Computed values

CuMgYP₂ (P3m1)
functional: DFT-r2SCAN
effective LO phonon energy ħω_LO: 34 meV

Sn₂Ag₃Si₃P₆ (I-43m)
functional: DFT-r2SCAN
effective LO phonon energy ħω_LO: 20 meV

CaGa2Te4 (Cccm)
functional: r²SCAN+rVV10 and r²SCAN
effective LO phonon energy ħω_LO: 22 meV

BiZnCa₂As (P2₁/m)
functional: r²SCAN+rVV10 and r²SCAN
effective LO phonon energy ħω_LO: 23 meV